Computed values

[DD-PBE0 on HSE06 geometries] 4H-CSi, (P_Si + C_i) complex, 4H polytype, charge 0, spin 1/2, on the hexagonal site of Si, about Cs symmetry, nucleus: C with 4 Si at 1.85 to 1.91 Å, 2.67 Å from the atom with the most spin, mean of 2 alike: A_iso(¹³C) = 20.4 MHz, anisotropic ¹³C HFC A_aniso (A∥ = A_iso + 2A_aniso) = 2.38 MHz, integrated spin magnetization in the atom's Voronoi volume = 0.022 electrons